Ga4PAsSb2 (P-4m2)
functional: PBEsol
theoretical VBM–CBM gap: 0.00 eV